Calculated properties

Q: What does DFT-LDA give for the (10-10) face of CHf$_{2}$N (space group R-3m, #166) (5.5 Å film)?
A: The work function is 4.22 eV.

Q: What does DFT (PBE) give for Ge at the In position in InN$_{3}$ScY (space group Imm2, #44) (1 in 5)?
A: The lattice constant a is 3.337 Å, the lattice constant b is 4.699 Å, the lattice constant c is 10.01 Å, the mean distance from the doped site to its 6 nearest neighbours is 2.381 Å and the change in volume per atom is -0.282 %.

Q: What does DFT (PBEsol) give for a (0001) film of Mg3Sn (about 13 Å thick)?
A: The density of states within about 0.2 eV of the Fermi level is 0.411 states/eV per atom.

In the lab, ZnS (P63mc) shows a band gap of 3.91 eV (2H, 2 K, gap at Gamma).
Task: estimate the HSE06@PBE result for hexagonal zinc monosulfide.
Answer: calculated band gap 3.46 eV

Experimentally, AlP (F-43m) has a band gap of 2.43 eV (zinc blende, 298 K).
Q: What does hybrid DFT (HSE06) give for zinc-blende aluminum monophosphide?
A: The calculated band gap is 2.29 eV.

Task: estimate the SevenNet-l3i5+D3(BJ) (machine-learned potential) result for BLaN$_{2}$ (space group P-1, #2).
Answer: formation energy -1.52 eV/atom

Task: estimate the MS2 result for As substituting for Te in CdZn3S2Te2 (space group Cmm2) (25% As).
Answer: calculated gap between filled and empty levels 0.000 eV

Q: What does DFT (PBE) give for the (010) surface of WMo (space group Cmmm) (4.5 Å film)?
A: The work function is 4.46 eV.

Q: What does WC give for Zn at the Au position in Al$_{5}$AuW$_{2}$ (space group P4/mmm, #123) (1 in 4)?
A: The density of states within about 0.4 eV of the Fermi level is 0.269 states/eV per atom.

In experiments on bulk AgCl (Fm-3m), the band gap is 3.2 eV (298 K).
Task: estimate the PBE0@PBE result for the (0 0 1) face of B1 silver monochloride (16.3 Å film).
Answer: calculated band gap 3.22 eV

Task: estimate the DFT (PBEsol) result for Mg at the In position (next to 3 As and 1 Sb) in AlAs$_{2}$In$_{2}$Sb (space group P3m1, #156) (under -1.6% of biaxial strain in the (0001) plane (on the ordered crystal's own axes), 12.5% Mg).
Answer: lattice constant a 4.240 Å, lattice constant c 10.73 Å, mean distance from the doped site to its 4 nearest neighbours 2.612 Å and change in volume per atom 0.317 %

Q: What does optB86b-vdW give for N$_{2}$NbTi (space group I4$_{1}$/amd, #141)?
A: The calculated band gap is 0.00 eV.

Q: What does DFT (r2SCAN) give for AuCuSn$_{8}$ (space group C222, #21)?
A: The calculated band gap is 0.00 eV.

Task: estimate the PBE0 result for ordered SnSe$_{1.75}$S$_{0.25}$ (space group P1, #1).
Answer: calculated band gap 2.75 eV

Q: What does DFT (PBEsol) give for GeSi3 (space group C2/m)?
A: The volume is 21.0 Å³/atom.

Task: estimate the PET-OMat-S (machine-learned potential) result for a neutral Ca antisite on the Mg site in CaH$_{4}$Mg (space group P2$_{1}$/m, #11) (24-atom cell, from the pure elements).
Answer: formation energy -0.97 eV

Q: What does DFT (PBEsol) give for ordered Ta$_{0.5}$Nb$_{0.5}$Se$_{4}$ (space group P422, #89)?
A: The density of states within about 0.2 eV of the Fermi level is 0.242 states/eV per atom.

As measured, MgO (Fm-3m) has a band gap of 7.5 eV (rocksalt, approximate value).
Q: What does hybrid DFT (HSE06) give for MgO (space group Fm-3m)?
A: The calculated band gap is 6.48 eV.

Task: estimate the PET-OMat-S+D3(BJ) (machine-learned potential) result for ordered Hg$_{0.25}$Mg$_{0.625}$Zn$_{0.125}$S$_{0.5}$Se$_{0.5}$ (space group P1, #1).
Answer: volume 24.4 Å³/atom

Q: What does DFT-LDA give for a 2D sheet of boron nitride (space group P-6m2, #187) (1 layer)?
A: The mean electron effective mass is 0.92 m_e.

Task: estimate the DFT (PBE) result for Mg substituting for Sc (site 2 of 2) in ScAl3N4 (space group Cm) (1 in 4).
Answer: substitution energy 3.20 eV

Task: estimate the WC result for the (1 1 0) face of GeMoSi (space group I4mm, #107) (6.9 Å film).
Answer: density of states within about 0.2 eV of the Fermi level 0.740 states/eV per atom

Task: estimate the DFT (PBE) result for BaCaTiRuO6 (space group Pmmm).
Answer: calculated band gap 0.00 eV

Q: What does DFT (PBEsol) give for Al$_{2}$Ga$_{3}$N$_{6}$Sc (space group Cm, #8)?
A: The mean electron effective mass is 0.25 m_e.